free pair of neutral hydrogen and barium atoms, lowest-lying state found, unrestricted orbitals | scalar-relativistic MP2 (remark: unlike r2SCAN's) | net number of unpaired spins (0.05 Å apart) 1 | net number of unpaired spins (0.07 Å apart) 1
free pair of neutral lanthanum and bismuth atoms, lowest-lying state found, unrestricted orbitals | scalar-relativistic MP2 (remark: unlike r2SCAN's) | net number of unpaired spins (0.7 Å apart) 4 | net number of unpaired spins (1 Å apart) 0.00
free pair of neutral sulfur and lanthanum atoms, lowest-lying state found, unrestricted orbitals | scalar-relativistic LDA (remark: unlike r2SCAN's) | net number of unpaired spins (0.3 Å apart) 1 | net number of unpaired spins (1.1 Å apart) 1
free pair of neutral xenon and tungsten atoms, lowest-lying state found, unrestricted orbitals | scalar-relativistic r2SCAN | net number of unpaired spins (3 Å apart) 6 | net number of unpaired spins (3.25 Å apart) 6
free pair of neutral vanadium and zinc atoms, lowest-lying state found, unrestricted orbitals | scalar-relativistic r2SCAN | net number of unpaired spins (0.6 Å apart) 3 | net number of unpaired spins (0.7 Å apart) 3 | net number of unpaired spins (0.8 Å apart) 3 | net number of unpaired spins (0.9 Å apart) 3 | net number of unpaired spins (1 Å apart) 3 | net number of unpaired spins (1.1 Å apart) 5
free pair of neutral vanadium and tantalum atoms, lowest-lying state found, unrestricted orbitals | scalar-relativistic MP2 (remark: less sure, as one determinant describes the pair poorly; unlike r2SCAN's) | net number of unpaired spins (1.5 Å apart) 0.00 | net number of unpaired spins (1.8 Å apart) 2 | net number of unpaired spins (2 Å apart) 2
free pair of neutral titanium and krypton atoms, lowest-lying state found, unrestricted orbitals | scalar-relativistic r2SCAN (remark: spin-contaminated, so the true ground state's may differ) | net number of unpaired spins (1.2 Å apart) 0.00 | net number of unpaired spins (1.3 Å apart) 0.00 | net number of unpaired spins (1.4 Å apart) 0.00
free pair of neutral palladium and tantalum atoms, lowest-lying state found, unrestricted orbitals | scalar-relativistic r2SCAN | net number of unpaired spins (1.6 Å apart) 3 | net number of unpaired spins (1.8 Å apart) 3 | net number of unpaired spins (2 Å apart) 3 | net number of unpaired spins (2.2 Å apart) 3
free pair of neutral sodium and silver atoms, lowest-lying state found, unrestricted orbitals | scalar-relativistic r2SCAN | net number of unpaired spins (0.5 Å apart) 2 | net number of unpaired spins (0.6 Å apart) 2 | net number of unpaired spins (0.7 Å apart) 2 | net number of unpaired spins (0.8 Å apart) 2 | net number of unpaired spins (0.9 Å apart) 2 | net number of unpaired spins (1 Å apart) 2
an isolated pair of neutral Se and Mo atoms, lowest electronic state found, spin-unrestricted | scalar-relativistic Hartree-Fock (remark: unlike r2SCAN's) | net number of unpaired spins (1.2 Å apart) 4 | net number of unpaired spins (1.3 Å apart) 4 | net number of unpaired spins (1.4 Å apart) 4 | net number of unpaired spins (1.5 Å apart) 4 | net number of unpaired spins (1.6 Å apart) 4
free pair of neutral krypton and cadmium atoms, lowest-lying state found, unrestricted orbitals | scalar-relativistic ωB97M-V (remark: unlike r2SCAN's) | net number of unpaired spins (0.45 Å apart) 2 | net number of unpaired spins (0.6 Å apart) 0.00 | net number of unpaired spins (0.7 Å apart) 0.00
free pair of neutral magnesium and iodine atoms, lowest-lying state found, unrestricted orbitals | scalar-relativistic r2SCAN | net number of unpaired spins (1.1 Å apart) 1 | net number of unpaired spins (1.2 Å apart) 1 | net number of unpaired spins (1.3 Å apart) 1 | net number of unpaired spins (1.4 Å apart) 1 | net number of unpaired spins (1.5 Å apart) 1 | net number of unpaired spins (1.6 Å apart) 1